First-principles data

Compound & Space group & System & Functional & Result & observed \\
\hline
TaMoSe$_{4}$ (tantalum molybdenum selenide) & - & point defect As$_{\mathrm{Se}}$ (next to 1 Mo and 2 Ta) in a sheet, 1 in 24 & DFT (r2SCAN) & mean density of states in a window of roughly ±0.4 eV centred on E$_{F}$ 0.459 states/eV per atom & - \\
sphalerite-type CdSe (110) & - & 10.8 Å film & HSE06@PBE & ionisation energy 6.2 eV & CdSe (wurtzite, P63mc): ionisation energy 6.62 eV ((110) face, photothreshold) \\
Ba4ZnCd3O4Se4 & Pm & - & DFT (PBE) & calculated band gap 0.6 eV & - \\
PtIrSi$_{2}$ (platinum iridium silicide) & Pmn2$_{1}$ & - & DFT (PBEsol) & volume per atom 14 Å³ per atom & - \\